Calculated properties

We ran GAM on Al6PAs3Sb2 in P3m1, trigonal and found that its volume is 25.5 Å^3/atom.